Computed values

Q: What does PBE0-D3(BJ) on r2SCAN+rVV10 geometries give for the reaction Al-O + HBr → Al-Br + H-O of one molecule with one Al-O bond in Al2SiO5 with an amorphous structure (lowest located in a site search for this bond type) (remark: barely checked against measurements; a learned potential made the glass; probably about 0.2 eV too low, to judge by coupled cluster on molecules; the search is unsure in glasses with a metal; the molecule may have easier ways to react)?
A: The transition-state energy (relative to the free gas and the empty glass) is -0.23 eV.

Task: estimate the r2SCAN on r2SCAN+rVV10 geometries result for the reaction C=C + HBr → C(Br)-CH of one molecule with one C=C bond in C96H54 model of a-C:H at 36 at% H (at one 1.34 Å bond picked for a low transition state, with the attacked C bonded to 3 C, and the double bond's other C to 1 H and 2 C at angles of 119° and 126° to the bond) (remark: barely checked against measurements; the glass is a bond-switching model; probably about 0.2 eV too low, to judge by coupled cluster on molecules).
Answer: transition-state energy (relative to the free gas and the empty glass) 0.81 eV

Task: estimate the r2SCAN on r2SCAN+rVV10 geometries result for the reaction Si-N + H2 → Si-H + H-N of one molecule with one Si-N bond in amorphous Si4O5N2 (at one 1.74 Å bond picked as typical, with the attacked Si bonded to 2 O and 2 N, and the leaving N to 3 Si at angles of 115° and 126° to the bond) (remark: barely checked against measurements; a learned potential made the glass; probably about 0.2 eV too low, to judge by coupled cluster on molecules; the highest of 3 saddles).
Answer: transition-state energy (relative to the free gas and the empty glass) 2.86 eV and activation barrier (from the molecule's lowest state beside the bond) 2.74 eV

Task: estimate the r2SCAN+rVV10 result for the etch step (*N)2(*NH)SiF + HF(g) → (*N)(*NH)SiF2 + *NH (HF breaking the Si-N back bond (to *N)) on amorphous Si3N4 with 4.3 NH2 and 4.3 NH per nm² (at the Si that starts bonded to F at 1.61, N at 1.70, N at 1.78 and N at 1.82 Å, whose 1.78 Å bond breaks, 1.16 nm² cell) (remark: this method missed its lab check on barriers; a higher saddle may lie on the way; its edge-sharing tetrahedra may be unusually reactive; one patch of a glass that a learned potential made; one site of one small amorphous model; the surface is metastable, as it has a lower form).
Answer: transition-state energy (relative to the separated reactants) 0.66 eV and reverse barrier 2.04 eV

Task: estimate the PBE0-D3(BJ) on r2SCAN+rVV10 geometries result for the reaction Si-N + HCl → Si-Cl + H-N of one molecule with one Si-N bond in Si52N56H16 supercell representing Si-rich amorphous SiN:H with 13 at% H (at one 1.76 Å bond picked for a low product, with the attacked Si bonded to 1 H, 2 N and 1 Si, and the leaving N to 3 Si at angles of 119° and 125° to the bond) (remark: barely checked against measurements; the glass is a bond-switching model; probably about 0.2 eV too low, to judge by coupled cluster on molecules; the highest of 2 saddles; leaves out any barrier to the bond's final parting; a higher saddle may lie on the way).
Answer: transition-state energy (relative to the free gas and the empty glass) 0.44 eV and activation barrier (from the molecule's lowest state beside the bond) 0.87 eV

Q: What does r2SCAN on r2SCAN+rVV10 geometries give for the reaction Si-C + H2S → Si-SH + H-C of one molecule with one Si-C bond in hydrogenated amorphous silicon carbide (a-SiC:H, 42 at.% H, Si40C44H60 cell) (lowest located in a site search for this bond type) (remark: barely checked against measurements; the glass is a bond-switching model; probably about 0.2 eV too low, to judge by coupled cluster on molecules)?
A: The transition-state energy (relative to the free gas and the empty glass) is 1.71 eV.

Task: estimate the r2SCAN on r2SCAN+rVV10 geometries result for the reaction Si-C + H2 → Si-H + H-C of one molecule with one Si-C bond in hydrogenated amorphous silicon carbonitride (SiCN:H) with 21% H (modelled as Si46N32C26H28) (at one 2.09 Å bond picked for a low transition state, with the attacked Si bonded to 2 N and 2 C, and the leaving C to 1 H and 3 Si at angles of 101°, 111° and 129° to the bond) (remark: barely checked against measurements; the glass is a bond-switching model; other bonds change too; this glass's gap and easiest reactions may be those of defects; probably about 0.2 eV too low, to judge by coupled cluster on molecules).
Answer: transition-state energy (relative to the free gas and the empty glass) 1.63 eV and activation barrier (from the molecule's lowest state beside the bond) 0.74 eV

Q: What does PBE0-D3(BJ) on r2SCAN+rVV10 geometries give for the reaction Hf-O + NH3 → Hf-NH2 + H-O of one molecule with one Hf-O bond in HfAl2O5 with an amorphous structure (for one 2.12 Å bond chosen as representative, with 6 O around the Hf under attack and 2 Al plus 1 Hf around the leaving O, at 117° and 132° to the bond) (remark: barely checked against measurements; a learned potential made the glass; other bonds change too; probably about 0.2 eV too low, to judge by coupled cluster on molecules; the search is unsure in glasses with a metal; the attacked bond doesn't fully break)?
A: The transition-state energy (relative to the free gas and the empty glass) is 2.29 eV.

Q: What does r2SCAN+rVV10 give for the reaction Mg-O + NH3 → Mg-NH2 + H-O of one molecule with one Mg-O bond in CaMgSi2O6 with an amorphous structure (representative site with a 1.96 Å Mg–O bond, target Mg bound to 4 O, leaving O bound to 1 Si, 1 Mg and 1 Ca inclined at 104° and 127° to the bond) (remark: barely checked against measurements; a learned potential made the glass; other bonds change too; probably about 0.2 eV too low, to judge by coupled cluster on molecules; the search is unsure in glasses with a metal; the attacked bond doesn't fully break)?
A: The transition-state energy (relative to the free gas and the empty glass) is 1.67 eV.

Q: What does rev-vdW-DF2 on r2SCAN+rVV10 geometries give for the reaction Si-Si + NH3 → Si-NH2 + H-Si of one molecule with one Si-Si bond in amorphous SiOₓ with x = 1.75 (modelled as Si40O70) (at one 2.37 Å bond picked for a low transition state, with the attacked Si bonded to 2 O and 2 Si, and the leaving Si to 3 O and 1 Si at angles of 103°, 112° and 117° to the bond) (remark: barely checked against measurements; the glass is a bond-switching model; other bonds change too; probably about 0.2 eV too low, to judge by coupled cluster on molecules)?
A: The transition-state energy (relative to the free gas and the empty glass) is 2.23 eV and the activation barrier (from the molecule's lowest state beside the bond) is 2.55 eV.

Q: What does ωB97M-V//r2SCAN+rVV10 give for the reaction O-Co(EtCp)* + H2O → O-Co(OH)* + EtCpH (co-reactant's ligand exchange; following O-H* + Co(EtCp)2 → O-Co(EtCp)* + EtCpH; the grafted Co is bonded to one O and one OH of the surface) on α-cristobalite SiO2(101) with 4.9 Q3 silanols (single Si-OH) per nm² (1.63 nm² surface cell) (remark: r2SCAN+rVV10 missed its lab check on barriers; a spin crossing wasn't calculated)?
A: The transition-state energy (relative to the separated reactants) is 0.42 eV and the reverse barrier (from the adsorbed products) is 0.66 eV.

Task: estimate the rev-vdW-DF2 on r2SCAN+rVV10 geometries result for the reaction Ti-O + H2S → Ti-SH + H-O of one molecule with one Ti-O bond in TiO2 with an amorphous structure (lowest located in a site search for this bond type) (remark: barely checked against measurements; a learned potential made the glass; probably about 0.2 eV too low, to judge by coupled cluster on molecules; the search is unsure in glasses with a metal; the molecule may have easier ways to react; the attacked bond doesn't fully break; includes a lasting rearrangement of the glass).
Answer: transition-state energy (relative to the free gas and the empty glass) 0.85 eV

Q: What does r2SCAN on r2SCAN+rVV10 geometries give for the reaction Si-N + H2S → Si-SH + H-N of one molecule with one Si-N bond in Si2N2O with an amorphous structure (lowest located in a site search for this bond type) (remark: barely checked against measurements; a learned potential made the glass; probably about 0.2 eV too low, to judge by coupled cluster on molecules; the attacked bond doesn't fully break)?
A: The transition-state energy (relative to the free gas and the empty glass) is 1.63 eV.

Task: estimate the r2SCAN on r2SCAN+rVV10 geometries result for the reaction Se-Se + HCl → Se-Cl + H-Se of one molecule with one Se-Se bond in GeSe2 with an amorphous structure (at one 2.4 Å bond picked for a low transition state, with the attacked Se bonded to 1 Ge and 1 Se, and the leaving Se to 1 Ge and 1 Se at an angle of 94° to the bond) (remark: barely checked against measurements; a learned potential made the glass; probably about 0.2 eV too low, to judge by coupled cluster on molecules; the highest of 2 saddles).
Answer: transition-state energy (relative to the free gas and the empty glass) 1.63 eV and activation barrier (from the molecule's lowest state beside the bond) 1.22 eV

Task: estimate the rev-vdW-DF2 on r2SCAN+rVV10 geometries result for the reaction Al-O + CH3OH → Al-OCH3 + H-O of one molecule with one Al-O bond in LaAlO3 with an amorphous structure (single representative site, bond length 1.75 Å, nearest neighbors 4 O for the attacked Al and 2 Al and 2 La for the leaving O, whose other bonds lie at 85°, 121° and 126° to the breaking bond) (remark: barely checked against measurements; a learned potential made the glass; other bonds change too; probably about 0.2 eV too low, to judge by coupled cluster on molecules; the search is unsure in glasses with a metal; the attacked bond doesn't fully break; a higher saddle may lie on the way).
Answer: transition-state energy (relative to the free gas and the empty glass) 3.21 eV

Q: What does rev-vdW-DF2//r2SCAN+rVV10 give for the etch step (*Si)2SiCl2 + Cl(g) → (*Si)SiCl3 + *Si• (Cl• breaking the Si-Si back bond; once the site has reacted with 1 Cl2) on Si(111), with one Cl on each top Si atom (1.15 nm² cell) (remark: r2SCAN+rVV10 missed its lab check on barriers; an adsorbed atom starts beneath the surface; includes the strain of a crowded layer; semilocal DFT tends to lower or remove radicals' barriers; without the halogen atom's spin-orbit coupling)?
A: The transition-state energy (relative to the separated reactants) is -0.35 eV.